With SevenNet-l3i5 (machine-learned potential), we obtain for WMo5C6 [P-6m2] a compression modulus of 377 GPa.

Calculations on Cu3Si2 [R-3m, #166] with r2SCAN meta-GGA yield a cell length a of 2.681 angstrom, a lattice constant c of 29.39 angstrom, a mass per unit volume of 6.719 g/cm³ and an average distance from each atom to its closest neighbor of 2.467 angstrom.

Calculations on Ge4SnC3 [P3m1] with DFT-LDA yield a min. optical phonon freq. at Γ (imag. as negative) of 62.01 1/cm.

With r2SCAN meta-GGA, we obtain for Cd3Ge3S2Se2Te2 [Cm, #8] (remark: doubtful: the gap is so narrow that the bands may be inverted) an orientationally averaged effective hole mass (harmonic average) of 0.293 mₑ.